DFT results

1. orthorhombic zirconia (Pca21), polar orthorhombic structure, axes b < c < a, in shear on (110) along [001], other stresses relaxed: r²SCAN (remark: past the peak, where the crystal may have given way) separation of the zirconium–oxygen neighbours most extended by the load when sheared to 8.3% strain 2.521 Å